Computed values

ordered Hf$_{0.5}$Zr$_{0.5}$I$_{4}$ [P2]
functional: DFT-HSE06
remark: doubtful: it includes the strain energy of another functional's geometry
excess enthalpy over a mechanical mixture of P2/c HfI$_{4}$ and P2/c ZrI$_{4}$: -0.207 meV per atom